Computed values

r²SCAN + SOC run on Ag3PO4 (space group C2/c) finished: energy separation of the spin-split valence bands = 0.00 meV, coefficient α of the SOC-induced valence-band spin splitting = 0.00 eV Å, conduction band spin-splitting energy = 0.00 meV, CB spin-splitting coefficient α = 0.00 eV Å